GaAs in F-43m, Ge on Ga's site at the As core of the 30° Shockley partial, Burgers vector 1/6⟨112⟩, line along ⟨110⟩, glide plane (111), core structure: glide set, with its core atoms paired along the line, one defect per 16.0 Å of line; HSE06 on r²SCAN geometries (remark: not checked against measurements; includes the potential of a charged line, which depends on the cell); transition level above the bulk valence band (+1/-1, at the core) 0.69 eV
silicon carbide (SiC) in #216, substitutional Be on the Si site at the Si core of a Lomer dislocation, Burgers vector 1/2⟨110⟩, line along ⟨110⟩, glide plane (001), core structure: 5/7 ring, one defect per 12.3 Å of line; r²SCAN (remark: not checked against measurements; the crystal between the cell's cores is strongly sheared); transition level above the bulk valence band (0/-1, at the core) 0.84 eV; transition level above the bulk valence band (-1/-2, at the core) 1.48 eV; transition level above the bulk valence band (0/-1, in the bulk) 0.18 eV; transition level above the bulk valence band (-1/-2, in the bulk) 0.92 eV
gallium phosphide (GaP) in #216, P-core undissociated 60° dislocation with Ni on the Ga site,, Burgers vector 1/2⟨110⟩, line along ⟨110⟩, glide plane (111), core structure: glide set, with a 5/7 ring and a single period, one defect per 15.4 Å of line; r²SCAN (remark: not checked against measurements; includes the potential of a charged line, which depends on the cell); transition level above the bulk valence band (+1/-1, at the core) 0.87 eV